Calculated properties

formula & space group & case & theory & remark & result \\
\hline
amorphous InGaZnO4 with 6.9 OH per nm² & - & band of the bend of OH bonded to Ga (the lower in wavenumber of 2 such; one mode per cell) at the reacting site before the step O-H* + O-ZnEt* → (O)2Zn* + C2H6 (earlier: ZnEt2 binds at O-H and loses Et as C2H6), 1.2 nm² cell & DFT (PBEsol) & such values missed their lab check in r2SCAN+rVV10; one small patch, and a learned potential made the glass & harmonic frequency 817 1/cm \\
SiCl$_{3}$I adsorbed on the Co/Si-terminated CoSi$_{2}$(110) surface & - & - & rev-vdW-DF2 & - & zero-point energy change on adsorption (ΔZPE) 0.01 eV; net Bader charge of the adsorbate 0.04 e; work function change upon adsorption at one adsorbate per 1.21 nm² -0.45 eV; highest unscaled harmonic adsorbate frequency ω$_{max}$ 581 1/cm \\
amorphous indium zinc oxide with an atomic In:Zn ratio of 1:3 & - & Zn atom (bonded to 5 O at 1.94 to 2.43 Å), pristine, quenched model 7 & r²SCAN with semicore states & such values missed their lab check; a learned potential made the glass & zinc-67 quadrupolar coupling C_Q 28.5 MHz \\
manganese adatom on gold (111) & - & - & r²SCAN+rVV10 & this method missed its lab check on metal adatoms & E$_{b}$ of the adatom relative to the free atom (negative = bound) -2.815 eV \\
aluminium (Al) & No. 225 & interstitial Br atom, 1 bar Br$_{2}$ atmosphere, in the absence of compound formation & r²SCAN+rVV10 on rescaled r²SCAN geometries & not checked against measurements; the small cell strains the interstitial, raising its energy & log₁₀ solubility of Br (Br/host atomic ratio) at 100 °C -68.6; log₁₀ solubility of Br (Br/host atomic ratio) at 400 °C -40.0; log₁₀ solubility of Br (Br/host atomic ratio) at 800 °C -26.7 \\
N on Si's site near the interface of pseudomorphic Si0.75Ge0.25 on Si(001) & - & 7.2 Å on the Si side of interface 1, site bonded to 4 Si atoms & hybrid DFT (HSE06) & one site in one model; this method missed its lab check; includes rebonding & defect transition level above the valence band of Si$_{0.75}$Ge$_{0.25}$ for charge +1 → 0, without lattice relaxation after the transition 0.48 eV; Franck-Condon relaxation energy in charge state 0 after the vertical transition from +1 0.29 eV; defect transition level above the valence band of Si$_{0.75}$Ge$_{0.25}$ for charge 0 → +1, without lattice relaxation after the transition -0.24 eV; Franck-Condon relaxation energy in charge state +1 after the vertical transition from 0 0.44 eV; configuration-coordinate difference ΔQ between the +1 and 0 charge states 5.3 amu^½ Å \\
V_Si close to the interface between nitrided SiO$_{2}$ and the polar faces of 4H-SiC & - & 0.6 Å into the 4H-SiC from interface 1, the Si face, (0001), of 4H-SiC against nitrided SiO2, at a site bonded to 3 C + 1 N & hybrid DFT (HSE06) & one site in one model; the defect moves or rebonds away from this site; this method missed its lab check; includes rebonding & vertical +2-to-+1 level measured from the valence band maximum of 4H-SiC 1.96 eV; Franck-Condon relaxation energy in charge state +1 after the vertical transition from +2 0.61 eV; vertical +1-to-+2 level measured from the valence band maximum of 4H-SiC 0.46 eV; Franck-Condon relaxation energy in charge state +2 after the vertical transition from +1 0.89 eV; configuration-coordinate difference ΔQ between the +2 and +1 charge states 12.5 amu^½ Å \\
(P + Li)-doped rutile TiO$_{2}$ (16-f.u. cell, Ti sites substituted with 3 P and 1 Li) & - & minimum-energy configuration among those examined, no residual stress, sp. gr. P1, rutile parent-cell axes (a ≤ b) & r²SCAN+rVV10 & not checked against measurements; the rutile cell can't hold a distortion that may lower it & lattice parameter along the a axis 4.661 Å; cell length b 4.696 Å; c-axis lattice constant 2.934 Å; V/Z 32.02 Å³; max(abs(α − 90°), abs(β − 90°), abs(γ − 90°)) 3.8 ° \\
Mg/W co-substituted wurtzite GaN with cation-site fractions of 12.5% Mg and 4.17% W & - & stress-free, Ga$_{40}$Mg$_{6}$W$_{2}$N$_{48}$ SQS supercell, one configuration, monodomain & DFT (PBEsol) & the same calculation in r2SCAN+rVV10 missed its lab check & 33 component of the piezoelectric strain tensor d 4.3 pm/V; 31 component of the piezoelectric strain tensor d -1.9 pm/V; 15 component of the piezoelectric strain tensor d -3.2 pm/V; d33,f piezo coefficient of a clamped thin film (c-axis direction) 3.08 pm/V \\
Al$_{2}$O$_{3}$ (amorphous) on In$_{2}$O$_{3}$(001) (bixbyite) & - & O atom (bonded to 1 Al at 1.74 Å and 2 In at 2.08 to 2.20 Å; 3.1 Å from the defect's centre; 0.1 Å into the bixbyite In2O3 from the interface) at an O vacancy with added F (charge +1; 1.4 Å into the amorphous Al2O3 from the interface) in a stack & r²SCAN ΔSCF on HSE06 geometries & atoms' shifts narrowly missed their lab check; one small model of the interface & O 1s core-level shift relative to the same atom in the defect-free structure 0.74 eV \\
monoclinic gallia & - & Ga-site Ca next to O-site Cl, charge +1, spin 1/2, on the O site with 3 Ga at a mean 1.91 Å and the Ga site with 6 O at a mean 2.00 Å, about C1 symmetry, nucleus: Ga with 6 O at 1.92 to 2.07 Å, 2.07 Å from the atom with the most spin & hybrid DFT (HSE06) & - & ⁶⁹Ga quadrupole coupling constant 15.4 MHz; asymmetry parameter η 0.79; ∫(ρ↑ − ρ↓) dV over the atom's Voronoi cell -0.006 electrons; site-projected net spin of s character (PAW sphere) -0.003 electrons; local p-channel spin population (PAW-sphere projection) -0.005 electrons \\
H$_{3}$O⁺-assisted cleavage of the Si–N bond of Si(OH)$_{3}$-NHSi(NH$_{2}$)$_{3}$ (a Si3N4 model cluster) by HF in water & - & 1 M pre-complexed etchant, +3 explicit H2O, associative route, alternative to the lowest route found & r²SCAN-D4/SMD//B3LYP-D4 & this method missed its lab check; ωB97M-V's Si-N barriers are far below those from measured etch rates & effective activation Gibbs energy at 25 °C (maximum rise above the lowest preceding minimum, reactants included) 52.8 kJ/mol \\